According to r²SCAN+rVV10, tetragonal CuHgCdInS4 in I-4 has a formation energy of -0.56 eV/atom.
At the AMSET (on r²SCAN's bands) level, tetragonal MgZnO2 in I41/amd (wavelength: 193, thickness: 1200, diameter: 40, bias: 3, gap: HSE06, bands: semilocal) shows a mobility of electrons in the photodiode of 198.5 cm²/(V s) and a mobility of holes in the photodiode of 41.7 cm²/(V s).
At the DD-r²SCANH with spin-orbit coupling level, monoclinic KNbO3 in Cc shows a calculated band gap of 5.71 eV.
At the r²SCANh level, orthorhombic AuScS2 in Pnma (remark: without LO-TO splitting) shows a highest zone-center phonon frequency of 403 cm-1.